Computed values

TaMoN (space group P4/nmm, #129), neutral Va_N, N-rich | DFT (r2SCAN) | formation energy E_f: 3.36 eV
Cs2TlBiS3 (space group Pnma, #62) | r2SCAN+rVV10 | bulk modulus B0: 13 GPa
Be7Si11C4N14 (space group Pmc2_1, #26) | a calculation of effective masses (r2SCAN on HSE06's structure, without spin-orbit coupling) | magnitude of the exchange splitting of the conduction band edge: 0.00 eV | vertical energy gap from the conduction band edge to the next band up: 0.12 eV | closest approach in energy of the top valence band to the next lower band around the VBM: 0.13 eV | effective hole mass mh* along the direction of smallest mass: 0.44 m_0 | absolute VBM offset between spin channels: 0.00 eV | VB1–VB2 splitting at the VBM: 0.21 eV
Sm3BiO6 (space group Ia-3, #206) | HSEsol | theoretical density: 7.81 g/cm3 | ΔE vs. competing phases: 22 meV/atom